| crystal | symmetry | method | remark | enthalpy of formation [eV per atom] |
|---|---|---|---|---|
| CrGa2O4 | P-3m1, No. 164 | vdW-DF2 | doubtful: it includes the strain energy of another functional's geometry | -1.87 |
| HfZr3O8 | P2/m | GAM | - | -2.99 |
| AsSeCl | P3m1, No. 156 | r2SCAN+D3(BJ) | - | -0.43 |
| ordered Hf0.5Ti0.5NbGe | I4mm, No. 107 | OFR2 | doubtful: it includes the strain energy of another functional's geometry | -0.59 |
| Rb2CsTeH | P4/mmm | HSE06 | - | -0.73 |
| Ta2W2CN3 | Pmm2, No. 25 | PBEsol | - | -0.67 |
| ordered In0.4Al0.6P0.4Sb0.6 | R3m, No. 160 | r2SCAN+SOC | - | -0.30 |
| CuPtSn8 | C222, No. 21 | r2SCAN | - | -0.04 |
| KGaTe2 | I4/mcm | PBEsol | - | -0.67 |
| La2Rh | Pnnm, No. 58 | MACE-MPA-0 (machine-learned potential) | - | -0.56 |
| BaScPt2Zn | I-4m2, No. 119 | r2SCAN+SOC | - | -0.89 |
| KSbS | P21/m, No. 11 | r2SCAN | - | -0.80 |
| TiSi3C4 | R3m | AM05 | doubtful: it includes the strain energy of another functional's geometry | -0.14 |
| Hf3ZrTa2Nb2Ge4 | C2 | SevenNet-l3i5 (machine-learned potential) | - | -0.61 |
| C15 TaV2 | Fd-3m | r2SCAN | - | -0.12 |
| WPt3 | Pmmm, No. 47 | SCAN | doubtful: it includes the strain energy of another functional's geometry | -0.29 |